Q: What does r²SCAN+rVV10 give for ruthenium diselenide (C2/m, No. 12)?
A: The density-of-states mass md* for holes is 1.2 m_0, the effective density of states in the valence band at room temperature is 3.4e+19 cm⁻³ and the splitting of the top two valence bands is 0.48 eV.

Task: estimate the r²SCAN+rVV10 result for HgCdTe2 (Pbcn, No. 60).
Answer: density-of-states mass md* for holes 2.8 m_0, effective density of states in the valence band at room temperature 1.2e+20 cm⁻³ and splitting of the top two valence bands 0.00 eV

Task: estimate the r²SCAN+rVV10 result for LiOsCl6 (C2/m, No. 12).
Answer: density-of-states mass md* for holes 3.0 m_0, effective density of states in the valence band at room temperature 1.3e+20 cm⁻³ and energy separation to the next valence band of the same spin 0.08 eV

Task: estimate the r²SCAN+rVV10 result for TlBSe4 (C2/c, No. 15).
Answer: density-of-states mass md* for holes 2.5 m_0, effective density of states in the valence band at room temperature 1e+20 cm⁻³ and splitting of the top two valence bands 0.27 eV

Q: What does r²SCAN+rVV10 give for Hg3HfSe2Cl6 (P2_1/c, No. 14)?
A: The density-of-states mass md* for holes is 3.9 m_0, the effective density of states in the valence band at room temperature is 1.9e+20 cm⁻³ and the splitting of the top two valence bands is 0.00 eV.

Task: estimate the r²SCAN+rVV10 result for SiH2SeS (P1, No. 1).
Answer: density-of-states mass md* for holes 2.2 m_0, effective density of states in the valence band at room temperature 8.4e+19 cm⁻³ and splitting of the top two valence bands 2.54 eV

Q: What does r²SCAN+rVV10 give for OsOBr2 (Immm)?
A: The density-of-states mass md* for holes is 2.6 m_0, the effective density of states in the valence band at room temperature is 1e+20 cm⁻³ and the energy separation to the next valence band of the same spin is 0.02 eV.

Task: estimate the r²SCAN+U+rVV10 result for C4H12Co2N2O8P2 (P-1).
Answer: density-of-states mass md* for holes 15 m_0, effective density of states in the valence band at room temperature 1.4e+21 cm⁻³ and energy separation to the next valence band of the same spin 0.01 eV

Task: estimate the r²SCAN+rVV10 result for Nd[B(OH)4](SO4)·2H2O (P2_1/m, No. 11).
Answer: density-of-states mass md* for holes 13 m_0, effective density of states in the valence band at room temperature 1.2e+21 cm⁻³ and splitting of the top two valence bands 0.00 eV

Q: What does r²SCAN+rVV10 give for KCl5 (Cm, No. 8)?
A: The density-of-states mass md* for holes is 2.6 m_0, the effective density of states in the valence band at room temperature is 1e+20 cm⁻³ and the splitting of the top two valence bands is 0.32 eV.

Q: What does r²SCAN+rVV10 give for lead hydroxide chloride (C2/m, No. 12)?
A: The density-of-states mass md* for holes is 3.1 m_0, the effective density of states in the valence band at room temperature is 1.3e+20 cm⁻³ and the splitting of the top two valence bands is 0.34 eV.

Q: What does r²SCAN+rVV10 give for AuAsSe (Pca21)?
A: The density-of-states mass md* for holes is 1.6 m_0, the effective density of states in the valence band at room temperature is 5.1e+19 cm⁻³ and the splitting of the top two valence bands is 0.33 eV.

Task: estimate the r²SCAN+rVV10 result for V(SH)S (P2_1/m, No. 11).
Answer: density-of-states mass md* for holes 4.2 m_0, effective density of states in the valence band at room temperature 2.1e+20 cm⁻³ and energy separation to the next valence band of the same spin 0.28 eV

Q: What does r²SCAN+rVV10 give for SnNS (P2_1/c, No. 14)?
A: The density-of-states mass md* for holes is 1.0 m_0, the effective density of states in the valence band at room temperature is 2.7e+19 cm⁻³ and the splitting of the top two valence bands is 0.09 eV.

Q: What does r²SCAN+rVV10 give for PdP2S6 (C2, No. 5)?
A: The density-of-states mass md* for holes is 2.9 m_0, the effective density of states in the valence band at room temperature is 1.3e+20 cm⁻³ and the splitting of the top two valence bands is 0.01 eV.

Task: estimate the r²SCAN+rVV10 result for ScGaI4 (C2/m, No. 12).
Answer: density-of-states mass md* for holes 0.51 m_0, effective density of states in the valence band at room temperature 9.1e+18 cm⁻³ and splitting of the top two valence bands 1.38 eV